Formula & Symmetry & Case & Theory & Remark & Result \\
\hline
pristine Ru(0001) & - & tricarbonyl(trimethylenemethane)ruthenium adsorbed on a full inhibitor layer of (dimethylamino)trimethylsilane (bound by SiMe3(NMe2) → SiC5H14N* + ½ H2; 1.9 per nm²), less one molecule per cell,, 1.57 nm² cell, gas at 10 Pa & transition-state theory on optB88-vdW//r²SCAN+rVV10 & not checked against measurements; with estimated vibrations & log10 of the equilibrium site occupancy (fraction of sites) by the intact molecule at 250 °C, neglecting reactions 0.0 \\
monoclinic HfO$_2$ & - & H$_{\mathrm{i}}$-S$_{\mathrm{O}}$ associate, charge +1, on the O site with 3 Hf at 2.04 to 2.14 Å & DFT-r2SCAN & - & Bader charge of one Hf atom 3.0 Å from the defect center 2.59 e; average net Bader charge of 3 oxygen atoms at a distance of 3.2 Å from the defect centre -1.32 e; Bader charge of one O atom 3.6 Å from the defect center -1.36 e; average net Bader charge of 2 oxygen atoms at a distance of 3.8 Å from the defect centre -1.35 e; Bader charge of one O atom 4.0 Å from the defect center -1.35 e; Bader charge of one O atom 4.1 Å from the defect center -1.29 e \\
InGaZnO4 & P2/m & Al on Ga's site next to interstitial F, Ga and Zn ordered in rows, charge +2, spin 3/2, about C1 symmetry, nucleus: Zn with 4 O at 1.94 to 2.00 Å, 4.23 Å from the atom with the most spin & DFT-HSE06 & - & ⁶⁷Zn quadrupolar coupling constant C$_Q$ -6.93 MHz; EFG asymmetry (V$_{xx}$ − V$_{yy}$)/V$_{zz}$ 0.33; atomic spin population (Voronoi partitioning) 0.001 electrons; N$_s$↑ − N$_s$↓ in the atom's PAW sphere -0.006 electrons; PAW-sphere p spin population of the atom -0.006 electrons; integrated d spin density inside the atomic PAW sphere 0.013 electrons \\
F-terminated Si(100)-(2×1) (one F per dimer atom) & - & etch step (*Si)2(*SiF)CF → the surface without it + CF2(g) (CF2 leaving, with its neighbour's F; C in place of the reacting Si atom), 1.18 nm² cell & RPBE//r²SCAN+rVV10 & r2SCAN+rVV10 missed its lab check on desorption; for the first to leave a perfect terrace & reaction energy to separated products 5.43 eV \\
(1,5-cyclooctadiene)dimethylplatinum adsorbed on α-cristobalite SiO2(101) with 4.9 single silanols per nm² & - & coverage 0.61 per nm², intact & HSE06-D3//r²SCAN+rVV10 & the same calculation in r2SCAN+rVV10 missed its lab check & adsorption energy (negative if bound) -1.01 eV \\
hydroxylated α-Al$_2$O$_3$(0001) surface with 15.3 bridging OH groups per nm² & - & band of the O-H stretch of OH bonded to two Al (one mode per cell) at the reacting site after the step O-H* + SiH3(NSi2H6) → O-SiH3* + disilazane, 1.4 nm² cell & rev-vdW-DF2 & not checked against measurements; the product may have lower forms & out-of-plane IR intensity per cell 50 km/mol \\
Al$_{0.25}$Ga$_{0.75}$N(0001) with an overlayer of Al$_2$O$_3$ & - & Al atom (bonded to 3 N at 1.86 Å; 2.0 Å from the defect's centre; 6.0 Å into the Al0.25Ga0.75N from the interface at the Ga face (0001) of Al0.25Ga0.75N) at an N vacancy (charge +1; 6.1 Å into the Al0.25Ga0.75N from the interface at the N face (000-1) of Al0.25Ga0.75N) in a stack & r²SCAN ΔSCF on HSE06 geometries & atoms' shifts narrowly missed their lab check; one small model of the interface; the glass has partly ordered; the frozen core made Al's shifts 12% off in test molecules & Al 2p core-level shift relative to the same atom in the defect-free structure 0.78 eV \\
2H-aluminum nitride & - & Al-site Bi, neutral, 1e20 defects/cm³ & PBEsol (partly with r²SCAN force constants) + T-matrix and Boltzmann transport & the same calculation in r2SCAN missed its lab check & ⟨τ$_{ph}$-def⁻¹⟩ at 2 THz (mass difference only) 14 ns⁻¹; ⟨τ$_{ph}$-def⁻¹⟩ at 3 THz (mass difference only) 390 ns⁻¹; ⟨τ$_{ph}$-def⁻¹⟩ at 4 THz (mass difference only) 320 ns⁻¹; ⟨τ$_{ph}$-def⁻¹⟩ at 6 THz (mass difference only) 67 ns⁻¹; ⟨τ$_{ph}$-def⁻¹⟩ at 8 THz (mass difference only) 65 ns⁻¹; ⟨τ$_{ph}$-def⁻¹⟩ at 12 THz (mass difference only) 74 ns⁻¹ \\
clean copper (111) surface & - & ordered monolayer of the sulfonic acid C6H6O3S (R-SO3H → RSO3* + ½ H2, R = phenyl), 5.21 molecules per nm², 2 per cell & rev-vdW-DF2 & this kind of calculation missed its lab check; such tilts were far too large & average inclination of the tails to the substrate normal 13 deg \\
bixbyite In2O3 & Ia-3 & Ir on In's site, in its lowest form at each charge & DFT-HSE06 & the supercell may bias an open shell's anisotropy; not checked against measurements & change in defect formation energy at -1.5% volumetric strain under hydrostatic deformation, charge state +2, Fermi level at the VBM -52 meV; change in defect formation energy at +1.5% volumetric strain under hydrostatic deformation, charge state +2, Fermi level at the VBM 46 meV; ΔE$_f$ at -2% biaxial strain in the (001) plane, lowest-energy defect orientation, q = +2, E$_F$ = E$_{VBM}$ -32 meV; ΔE$_f$ at +2% biaxial strain in the (001) plane, lowest-energy defect orientation, q = +2, E$_F$ = E$_{VBM}$ 66 meV; formation enthalpy change of the defect in charge state +2 with uniaxial loading along [110] to -1% strain, preferred orientation, Fermi energy at the valence-band edge -26 meV; formation enthalpy change of the defect in charge state +2 with uniaxial loading along [110] to +1% strain, preferred orientation, Fermi energy at the valence-band edge -4 meV \\
substitutional Si at the Ni site 2.1 Å below the Al/Ni-terminated NiAl(110) surface & - & - & BEEF-vdW on rescaled rev-vdW-DF2 geometries & the same calculation in rev-vdW-DF2 missed its lab check on pure metals & formation energy of substitutional Si on the Ni site, referenced to solid Si and ferromagnetic solid Ni 1.61 eV; energy of the impurity at this site relative to the same kind of site 4.2 Å deep (negative means more stable here) -0.51 eV \\
isolated Ag atom on suspended pristine bilayer SiO$_2$ (hexagonal) & - & - & RPBE on r²SCAN+rVV10 geometries & the same calculation in r2SCAN+rVV10 missed its lab check & binding strength at the deepest site, measured from the isolated atom (positive if bound) -0.93 eV; ΔE$_{TS}$ for atom permeation, referenced to the gas-phase atom 1.45 eV \\